HISS+SOC predicts that BiIn$_{2}$O$_{8}$Sb (space group Immm) has a calculated smallest valence-to-conduction band gap at the same k-point of 2.821 eV and a direction-averaged hole mass m$_{h}$ (harmonic mean) of 1.483 m0.

PET-OMAD-S+D3(BJ) (machine-learned potential) predicts that Al$_{2}$GaN$_{4}$Sc (space group R3m) has a G$_{VRH}$ of 70.51 GPa, a VRH-averaged elastic modulus E of 187.2 GPa, a second-order elastic constant C$_{11}$ of 313.6 GPa, a second-order elastic constant C$_{12}$ of 124.2 GPa, a second-order elastic constant C$_{13}$ of 95.60 GPa and a second-order elastic constant C$_{33}$ of 371.4 GPa.

DFT-PBEsol predicts that GeO$_{6}$SrTe (space group P312) has a softest optical mode frequency at q = 0 (negative if unstable) of 123.9 cm-1, a mean clamped-ion dielectric constant of 3.510, a zero-frequency electronic refractive index (directional average) of 1.873 and an optical birefringence (extraordinary minus ordinary) of -0.182.

DFT-HSE06 gives GeRh$_{3}$Sc$_{2}$ (space group R$\bar{3}$m) a calculated VBM–CBM gap of 0.00 eV.

BLYP predicts that BaN$_{2}$Si (space group I$\bar{4}$2d) ((110)-plane biaxial strain: +2.4%) has a strain energy E$_{s}$ of 7.529 meV/atom and an average in-plane normal stress (+ tensile, − compressive) of 3.185 GPa.

DFT-PBEsol gives AlAsIn$_{2}$P$_{2}$ (space group I$\bar{4}$m2) an average electron effective mass of 0.08 m0.

HSE06+D3 predicts that IPTe (space group P3m1) has a calculated VBM–CBM gap of 1.23 eV.

DFT-HSE06 gives Ti2PdAu3 (space group P4mm) a formation energy of -0.57 eV atom⁻¹.

PET-OMat-S (machine-learned potential) predicts that Al$_{2}$La$_{3}$ (space group Immm) has an average volume per atom of 29.4 Å³ per atom.

r2SCAN+D3(BJ)-ATM predicts that F$_{6}$GeLiNa (space group P312) has a formation energy of -2.97 eV atom⁻¹.

DFT-HSE06 gives Al3AsSb2 (space group I-4m2) (-2.4% biaxial strain in the (001) plane) a calculated smallest valence-to-conduction band gap at the same k-point of 1.613 eV.

DFT-r2SCAN predicts that LuGa3Al2 (space group P-3m1) has an average volume per atom of 17.8 Å³ per atom.

DFT-r2SCAN predicts that CaN$_{2}$O$_{8}$Sn (space group C2/m) has a formation energy of -0.88 eV atom⁻¹.

GW (G₀W₀@r2SCAN) gives FeRu3Ga12 (space group Amm2) (+1.2% biaxial strain in the (001) plane) a calculated VBM–CBM gap of 0.56 eV.

BEEF-vdW gives In$_{4}$OSTe$_{4}$ (space group Imm2) an average electron effective mass of 0.18 m0.

DFT-PBEsol gives Sn4AsBr5 (space group C2/m, #12) a calculated VBM–CBM gap of 0.25 eV.

SG4 gives CuPt$_{6}$Sb (space group Fm$\bar{3}$m) a Voigt-Reuss-Hill Poisson ratio ν$_{VRH}$ of 0.373, a longitudinal wave velocity of the polycrystalline aggregate of 4.260 km s⁻¹, a polycrystalline transverse sound velocity of 1.914 km s⁻¹ and a Debye temperature Θ$_{D}$ from the average sound velocity of 259.6 K.

TPSS gives ScSi (scandium monosilicide) (space group Pnma) a formation energy of -0.88 eV atom⁻¹.

DFT-PBEsol predicts that MgZn2S2Te (space group P3m1) has a formation energy of -0.83 eV atom⁻¹.

MS2 gives BaHf$_{2}$O$_{6}$Sr (space group Imm2) a calculated smallest valence-to-conduction band gap at the same k-point of 4.149 eV.

DFT-HSE06 predicts that CuGaMgRh (space group F$\bar{4}$3m) has a formation energy of -0.49 eV atom⁻¹.

DFT-r2SCAN gives Al$_{3}$CuPtTi (space group Pmm2) a formation energy of -0.52 eV atom⁻¹.

HSEsol+SOC predicts that Nb$_{3}$Te (space group Pm$\bar{3}$n) has a calculated VBM–CBM gap of 0.00 eV. Experimentally, it has a band gap of 0 eV (A15, a metal, no gap).

MACE-MPA-0 (machine-learned potential) predicts that CuHfZr (space group P4/nmm) (remark: without LO-TO splitting) has a highest optical phonon frequency at Γ of 176 cm-1.